Calculations on ErMgPd (space group P-62m) with r2SCAN meta-GGA yield a principal component of the electric field gradient at the magnesium site of 0.49 ×10²¹ V/m², an asymmetry parameter η of the Mg EFG tensor of 0.46, a magnitude of C_Q(Mg) of 2.36 MHz and a highest nuclear quadrupole resonance frequency of magnesium of 0.681 MHz. With r2SCAN meta-GGA, we obtain for HoRuGe (space group Pnma) a Ho 5d orbital occupancy per atom of 2.1, an occupied Ho 5d band center relative to the Fermi level of -2.35 eV, a Ru 4d orbital occupancy per atom of 7.5, an occupied Ru 4d band center relative to the Fermi level of -2.04 eV, a Ge 4s orbital occupancy per atom of 1.3 and an occupied Ge 4s band center relative to the Fermi level of -9.10 eV.